First-principles data

Formula; Space group; System; Theory; Remark; Result
sapphire (alumina); -; zinc-on-aluminum substitution paired with a carbon-on-oxygen substitution, charge -1, spin 1, about C1 symmetry, nucleus: O with 3 Al at 1.81 to 1.97 Å and 1 Zn at 2.16 Å, 2.64 Å from the atom with the most spin; r2SCAN on HSE06 geometries; -; "oxygen-17 quadrupole coupling constant (QCC) 2.03 MHz; spin density integrated over the atom's Voronoi cell 0.077 electrons"
HfZrO4; Pc; W on Hf's site next to interstitial H, polar orthorhombic phase, Hf and Zr in alternate (001) planes, charge -1, spin 1, about C1 symmetry, nucleus: O with 2 Zr at 2.01 to 2.14 Å, 1 W at 2.05 Å and 1 H at 2.30 Å, 2.05 Å from the atom with the most spin; r2SCAN on HSE06 geometries; the sign means little, as η is near 1; oxygen-17 quadrupole coupling constant (QCC) 2.28 MHz
monoclinic HfO2; P21/c; La on Hf's site next to S on O's site, charge 0, spin 1/2, on the O site with 3 Hf at a mean 2.08 Å, about C1 symmetry, nucleus: O with 3 Hf at 2.10 to 2.15 Å, 2.55 Å from the atom with the most spin; HSE06; "this charge is never the stable one; the sign means little, as η is near 1"; "oxygen-17 quadrupole coupling constant (QCC) 1.51 MHz; quadrupolar asymmetry parameter ηQ 0.96"
monoclinic zirconia; P21/c, No. 14; missing oxygen atom paired with a niobium-on-zirconium substitution, charge -1, spin 1, on the O site with 4 Zr at a mean 2.21 Å, about C1 symmetry, nucleus: O with 3 Zr at 2.05 to 2.15 Å, 3.58 Å from the atom with the most spin; r2SCAN on HSE06 geometries; -; "oxygen-17 quadrupole coupling constant (QCC) -0.61 MHz; spin density integrated over the atom's Voronoi cell 0.031 electrons"
hafnon (hafnium silicate); -; cobalt-on-hafnium substitution, charge -3, spin 1, about C2v symmetry, nucleus: O with 1 Si at 1.59 Å, 1 Hf at 2.11 Å and 1 Co at 2.27 Å, 2.27 Å from the atom with the most spin, mean of 2 alike; r2SCAN on HSE06 geometries; -; "oxygen-17 quadrupole coupling constant (QCC) -2.66 MHz; spin density integrated over the atom's Voronoi cell 0.012 electrons"